First-principles data

c-BN, substitutional Mn impurity at the B site (Mn(B)), charge 0, spin 2, about D2d symmetry, nucleus: B with 4 N at 1.56 Å, 3.62 Å from the atom with the most spin, mean of 6 alike / HSE06 (remark: the ground state is unsure; in a test radical the isotropic part was over 25% off the all-electron value) / isotropic ¹¹B hyperfine coupling constant: 0.02 MHz / ¹¹B anisotropic hyperfine constant b (A∥ = a + 2b): 0.55 MHz